First-principles data

According to DFT-r2SCAN, orthorhombic ordered TiTa0.5Nb0.5 [Cmcm] has a total magnetic moment per atom of 0.52 μ_B/atom.